Formula; Symmetry; Theory; Interband ε2 (0.5 eV); Interband ε2 (0.75 eV); Interband ε2 (1 eV); Interband ε2 (1.25 eV); Interband ε2 (1.5 eV); Interband ε2 (2 eV)
Y2Sc2Si2N; I4/mmm, no. 139; r2SCAN meta-GGA; 29; 20; 18; 14; 14; 17